A defect pair of a substitutional zinc impurity at the indium site and a substitutional titanium impurity at the indium site (Zn_In–Ti_In) in bixbyite In₂O₃ (charge +1, spin 1/2, on the In site with 6 O at a mean 2.19 Å and the In site with 6 O at a mean 2.19 Å, about C1 symmetry, nucleus: In with 6 O at 2.15 to 2.26 Å, 2.26 Å from the atom with the most spin) was studied in r2SCAN on HSE06 geometries (remark: a lower, rearranged state exists; the isotropic part lacks core polarization), where its indium-115 isotropic HFC constant equals -59.8 MHz and its axial hyperfine parameter b for indium-115 (with A∥ = a + 2b) equals -1.93 MHz.